First-principles data

| formula | space group | method | result |
|---|---|---|---|
| tetragonal CsPb2Cl5 | - | r2SCAN+rVV10 | elastic stiffness constant C11 45.5 GPa; elastic stiffness constant C12 25.0 GPa; elastic stiffness constant C13 11.5 GPa; elastic stiffness constant C33 21.0 GPa; elastic stiffness constant C44 11.9 GPa; elastic stiffness constant C66 19.7 GPa |
| CaSn3Te4 | Cmmm | r2SCAN+rVV10 | hydrostatic pressure coefficient of the energy gap -63.7 meV/GPa; calculated band gap volume deformation potential 2.88 eV; calculated direct-gap volume deformation potential a_V 2.65 eV; bulk modulus B 45.2 GPa |